Computed values

Within r²SCAN+U, Cu2In2O5 [Pna21] is found to have a modulus of rigidity of 59 GPa and a Young's modulus (Y) of 157 GPa. NiSiTeO6 [P312] was studied in r²SCAN+U, where its modulus of rigidity equals 93 GPa and its Young's modulus (Y) equals 236 GPa. Within r²SCAN+U+rVV10, Cu2GeO3 [Pmmn] is found to have a modulus of rigidity of 36 GPa and a Young's modulus (Y) of 97 GPa. Cr9C7N2 [P-6m2] was studied in r2SCAN, where its modulus of rigidity equals 284 GPa and its Young's modulus (Y) equals 679 GPa. MgBe5N4 [R3m] was studied in r2SCAN, where its modulus of rigidity equals 139 GPa and its Young's modulus (Y) equals 340 GPa. Within r2SCAN, Ti2VWC4 [P2/m] is found to have a modulus of rigidity of 224 GPa and a Young's modulus (Y) of 541 GPa. Li2PdCuH6 [Fm-3m] was studied in PBEsol, where its modulus of rigidity equals 43 GPa and its Young's modulus (Y) equals 109 GPa. Within r2SCAN, Sr3AgHClF3 [Imm2] is found to have a modulus of rigidity of 13 GPa and a Young's modulus (Y) of 34 GPa. Sb4TeSe5 [R-3m] was studied in r²SCAN+rVV10, where its modulus of rigidity equals 22 GPa and its Young's modulus (Y) equals 54 GPa. P2Se3 [P21/c] was studied in r²SCAN+rVV10, where its modulus of rigidity equals 12 GPa and its Young's modulus (Y) equals 31 GPa. HfNb7Mo4 [P-3m1] was studied in PBEsol, where its modulus of rigidity equals 45 GPa and its Young's modulus (Y) equals 126 GPa. Li2V2SeS3 [Pmc21] was studied in r²SCAN+rVV10, where its modulus of rigidity equals 54 GPa and its Young's modulus (Y) equals 127 GPa. TiVO3 [C2/m] was studied in r²SCAN+U, where its modulus of rigidity equals 80 GPa and its Young's modulus (Y) equals 205 GPa. Ta2Mn3Ge [P63/mmc] was studied in r2SCAN, where its modulus of rigidity equals 119 GPa and its Young's modulus (Y) equals 292 GPa. Within r2SCAN, W5B2C4 [P63/mmc] is found to have a modulus of rigidity of 291 GPa and a Young's modulus (Y) of 696 GPa. Within r²SCAN+D4, GaGeSe [P3m1] is found to have a modulus of rigidity of 23 GPa and a Young's modulus (Y) of 58 GPa. MgHg2ZnSe4 [I-42m] was studied in r2SCAN, where its modulus of rigidity equals 17 GPa and its Young's modulus (Y) equals 47 GPa. pyrochlore Y2Ti2O7 was studied in r2SCAN, where its modulus of rigidity equals 111 GPa and its Young's modulus (Y) equals 281 GPa. Within r2SCAN, HgGe5Si2SbAs [P3m1] is found to have a modulus of rigidity of 21 GPa and a Young's modulus (Y) of 52 GPa. Within r²SCAN+rVV10, δ-GaSe [P63mc] is found to have a modulus of rigidity of 20 GPa and a Young's modulus (Y) of 49 GPa. Within r²SCAN+rVV10, HgGa2S2 [R-3m] is found to have a modulus of rigidity of 16 GPa and a Young's modulus (Y) of 40 GPa. Within r²SCAN+U, ZnCoAl4O8 [F-43m] is found to have a modulus of rigidity of 105 GPa and a Young's modulus (Y) of 270 GPa. HfZrN2 [P63/mmc] was studied in r2SCAN, where its modulus of rigidity equals 175 GPa and its Young's modulus (Y) equals 431 GPa. Within PBEsol, CsKPdC2 [P41212] is found to have a modulus of rigidity of 14 GPa and a Young's modulus (Y) of 36 GPa. RaZrSe3 [P63cm] was studied in r²SCAN+rVV10, where its modulus of rigidity equals 18 GPa and its Young's modulus (Y) equals 46 GPa. CrN2 [P63/mmc] was studied in r2SCAN, where its modulus of rigidity equals 250 GPa and its Young's modulus (Y) equals 604 GPa. Within r²SCAN+D4, Li2Ge2S5 [Pmm2] is found to have a modulus of rigidity of 14 GPa and a Young's modulus (Y) of 36 GPa. FeMoO3 [R32] was studied in r²SCAN+U, where its modulus of rigidity equals 75 GPa and its Young's modulus (Y) equals 200 GPa. Within r2SCAN, AgAuInSb [P3m1] is found to have a modulus of rigidity of 21 GPa and a Young's modulus (Y) of 58 GPa. LuHfPO2 [P3m1] was studied in r²SCAN+rVV10, where its modulus of rigidity equals 95 GPa and its Young's modulus (Y) equals 239 GPa. LiTiPtTl [F-43m] was studied in r²SCAN+rVV10, where its modulus of rigidity equals 48 GPa and its Young's modulus (Y) equals 129 GPa. SrSi2 [P42/mmc] was studied in r2SCAN, where its modulus of rigidity equals 38 GPa and its Young's modulus (Y) equals 93 GPa.